LaHfSbO6 (P312) by DFT (PBEsol) => lowest zone-centre optic mode frequency (negative when imaginary) 95.85 cm^-1, orientationally averaged electronic relative permittivity εr,∞ 4.132, E_onset (α = 10 μm⁻¹) 4.256 eV, spectral reflectance at 589 nm 13.18 %, n(589 nm) 2.140, imaginary refractive index (589 nm) 0.000
TaRu2 (P6422) by PET-MAD-S 1.6 (machine-learned potential) => lowest zone-centre optic mode frequency (negative when imaginary) -37.75 cm^-1
Ru3Ge (Pm-3m) by HISS => lowest zone-centre optic mode frequency (negative when imaginary) 153.3 cm^-1
VMo5N3 (P3m1) by PET-OMAD-S (machine-learned potential) => lowest zone-centre optic mode frequency (negative when imaginary) 75.10 cm^-1
CdPbPSb (I212121) by PET-OMat-S (machine-learned potential) => lowest zone-centre optic mode frequency (negative when imaginary) 35.75 cm^-1
Ti2MoCu (Fm-3m) by PET-OMat-S (machine-learned potential) => lowest zone-centre optic mode frequency (negative when imaginary) 179.4 cm^-1
IrPtAg3Al5 (P4mm) by MACE-MPA-0 (machine-learned potential) => lowest zone-centre optic mode frequency (negative when imaginary) 24.37 cm^-1
Ca2HfO4 (I4/mmm) by SevenNet-0 (machine-learned potential) => lowest zone-centre optic mode frequency (negative when imaginary) -123.3 cm^-1
gray arsenic by rev-vdW-DF2 => lowest zone-centre optic mode frequency (negative when imaginary) 170.5 cm^-1
FrRb2VTe4 (I-42m) by PET-MAD-S 1.6 (machine-learned potential) => lowest zone-centre optic mode frequency (negative when imaginary) 27.77 cm^-1
Cr5Re2 (I4/mmm) by PET-OMat-S (machine-learned potential) => lowest zone-centre optic mode frequency (negative when imaginary) 94.58 cm^-1
C4Cl3CoO4Ge (R3) by HSE06+D3(BJ) => lowest zone-centre optic mode frequency (negative when imaginary) 52.36 cm^-1